Calculated properties

r²SCAN gives Ti2RuRh9 (P4/mmm) an interband ε2 (0.5 eV) of 91, an interband ε2 (0.75 eV) of 73, an interband ε2 (1 eV) of 79, an interband ε2 (1.25 eV) of 70, an interband ε2 (1.5 eV) of 59 and an interband ε2 (2 eV) of 44.
r²SCAN predicts that hydroxylborite (Mg3(BO3)(OH)3) has an electron mass (in the ab plane) of 0.90 m_e and an electron mass (along c) of 0.72 m_e.
r2SCAN+rVV10 gives C5H8N2S (Cmcm) a quadrupole coupling size (S) of 36.7 MHz and a highest NQR line (S) of 18.9 MHz.
r²SCAN gives Hf4C2Te (R-3m) a mean Bader basin volume (Hf) of 15.8 Å³, a mean Bader basin volume (C) of 14.9 Å³ and a mean Bader basin volume (Te) of 27.3 Å³.
r²SCAN gives Pb3Zn3PoO6(PO4)2 (P321) a formation energy of -1.73 eV/atom.
r²SCAN gives Fe2Pd3 (I4/mmm) (remark: metallic, and in good metals electrons carry most of the heat) a bulk over shear modulus of 2.70, a longitudinal sound speed of 5.10 km/s, a transverse sound speed of 2.54 km/s, a mean sound speed of 2.85 km/s, a Debye temperature of 352 K and a minimum lattice thermal conductivity of 0.98 W/(m K).
r²SCAN predicts that RbGeIO6 (P312) has a volume of 15.7 Å³/atom.
r2SCAN+U+rVV10 gives AgCu5Cl12 (P-1) a volume of 21.3 Å³/atom.
r2SCAN+rVV10 gives C15H20ClNO3 (P-1) a nearest neighbours (C–H) of 1.08 Å, a nearest neighbours (C–O) of 1.23 Å, a nearest neighbours (C–N) of 1.36 Å, a nearest neighbours (C–C) of 1.39 Å and a nearest neighbours (C–Cl) of 1.81 Å.
r²SCAN predicts that maghrebite (MgAl2(AsO4)2(OH)2·8H2O) has an electron mass (at 15° from a) of 0.47 m_e, an electron mass (at 20° from the normal to the ac plane) of 0.52 m_e and an electron mass (normal to the ab plane) of 0.58 m_e.
r²SCAN gives Eu2Pt4AlSi3 (P-4m2) a resistivity times mean free path along worst axis of 32.7 ×10⁻¹⁶ Ω m².
r2SCAN+U gives ScCrTeO6 (P-31c) a bulk modulus of 179 GPa.